rev-vdW-DF2 gives rhombohedral PtSnHfSe₆ in #146 (pressure: 4 GPa) a theoretical energy gap of 0.00 eV.
DFT (PBEsol) gives rhombohedral In₂Sc₂YN₅ in #160 a CBM effective mass of 0.35 m_e.
PET-OMAD-S (machine-learned potential) predicts that orthorhombic NaS in #64 (applied [100]–[010] shear of +1.5%) (remark: doubtful: it relaxed to a cell whose proportions differ from the given one's by over 8%) has an energy relative to the unstrained structure of 0.234 meV per atom and a stress in shear of 0.230 GPa.
DFT (LDA) gives orthorhombic Ni₂Y₂Si in #71 a D(E) averaged from about 0.2 eV below to about 0.2 eV above EF of 0.747 states/eV per atom.
r²SCAN+D3(BJ) predicts that rhombohedral CaAsS₃ in #148 has a harmonic mean of the directional hole effective masses of 1.700 m_e.
PBEsol+DMFT gives monoclinic Au₂Mn in #12 (in the unit cell of MnPd₂) a theoretical energy gap of 0.00 eV.
DFT (r2SCAN) predicts that tetragonal Zn₂GeSiN₄ in #121 has a volume per atom of 10.7 A^3/atom.
DFT (PBEsol) predicts that V2Ni7 in C2/m (remark: doubtful: it relaxed to a cell whose proportions differ from the given one's by over 8%) has an E_f of -0.11 eV atom⁻¹.
DFT (r2SCAN) gives monoclinic Al₇Cu₆Co in #10 (-0.75% biaxial strain parallel to (001)) (remark: doubtful: the k-mesh, or the interpolation on it, may be too coarse) a D(E) averaged from about 0.4 eV below to about 0.4 eV above EF of 0.232 states/eV per atom.
AM05 predicts that orthorhombic Sn₂C₃Si₃ in #38 has an E_f of 0.73 eV atom⁻¹.
SevenNet-0 (machine-learned potential) predicts that tetragonal SnIn₄Ni₃ in #99 (+2.25% [110] uniaxial strain, lateral dimensions fixed) has an energy relative to the unstrained structure of 2.670 meV per atom and a σ_uniaxial (tensile > 0) of 1.942 GPa.
GFN1-xTB (tight binding) predicts that zinc blende BeTe ([110] axis strained uniaxially by +2.4%) has an energy relative to the unstrained structure of 5.612 meV per atom and a σ_uniaxial (tensile > 0) of 3.471 GPa.
DFT (LDA) predicts that Lu2IrCo in P4/mmm (at 10 GPa) has a volume per atom of 15.9 A^3/atom.
DFT (r2SCAN) gives Ba4Au2O in P21/m a lattice parameter along the a axis of 7.658 Å, a lattice parameter b of 7.915 Å, a cell length c of 9.039 Å, a ρ_calc of 6.072 g cm⁻³, a mean NN distance of 2.730 Å and an angle β between the conventional lattice vectors a and c of 106.8 deg.
r²SCAN-L predicts that hexagonal Al₃AgNiPtZr₃ in #190 (remark: doubtful: it includes the strain energy of another functional's geometry) has a relative energy E_rel (reference: P6̄ ordering) of 7.352 meV per atom.
DFT (r2SCAN) predicts that tetragonal AlIr₅ in #123 has a lowest optical phonon frequency at Γ (imaginary shown as negative) of 57.11 cm-1.
HSE12 gives Sn4B2TeSe in P-6m2 a D(E) averaged from about 0.2 eV below to about 0.2 eV above EF of 0.280 states/eV per atom.
DSH predicts that monoclinic NaO₂Br in #15 has a theoretical smallest direct gap of 5.099 eV.
rev-vdW-DF2 predicts that monoclinic Pt₂TaS₃Se₃ in #8 (+3.6% biaxial strain parallel to (100)) has a theoretical energy gap of 0.00 eV.
MACE-MPA-0 (machine-learned potential) predicts that Sc3ZrRu4 in C2/m has an E_f of -0.60 eV atom⁻¹.
r²SCAN+D4 predicts that monoclinic SbS₂ in #12 (C2 starting geometry) (remark: doubtful: it includes the strain energy of another functional's geometry) has an E_f of -0.32 eV atom⁻¹.
DFT (PBEsol) gives trigonal Al₂PSb in #156 (in the unit cell of Ga₂PSb) a bulk elastic modulus of 70 GPa.
DFT (PBEsol) predicts that monoclinic AuPd₃Cr in #15 (nonmagnetic calculation) has a lattice parameter along the a axis of 4.735 Å, a lattice parameter b of 13.59 Å, a cell length c of 4.736 Å, a ρ_calc of 13.18 g cm⁻³ and a mean NN distance of 2.657 Å.
DFT (PBEsol) predicts that orthorhombic Al₄RhCo₅WTi in #47 has a net magnetization of 0.21 μB/atom.